Simulation summary

Formula  Symmetry  Functional  Formation energy per atom [eV atom⁻¹]
ZrICl  C2/m  r²SCAN+rVV10  -1.66
NbMo3S4Se4  P-6m2  rVV10  -0.80
Ta$_{3}$Ir$_{2}$PdGaIn$_{2}$  Amm2  DFT-r2SCAN  -0.38
RhPt$_{5}$  Cmmm  PET-MAD-S 1.6 (machine-learned potential)  -0.03